DFT results

According to r2SCAN meta-GGA, an O atom (bonded to 1 In and 2 Ga; 2.91 Å from the defect) at interstitial H (charge -1; as H on metal; nearest metals Zn at 1.8 Å, In at 2.0 Å, Zn at 2.0 Å, Ga at 3.1 Å and Zn at 3.6 Å) in a-In–Ga–Zn–O with cation ratio In:Ga:Zn = 1:3:2 (remark: not checked against measurements; a learned potential made the glass; usually not the lowest form at this charge; includes a lasting rearrangement of the glass; without the cell's charged background, about 0.2 eV higher per unit of positive charge; with the core hole its sign may differ) has an O 1s BE shift (initial state only) vs. mean O BE of the defect-free film of -0.13 eV and a defect-induced initial-state shift in the O 1s binding energy of the same atom of 0.04 eV.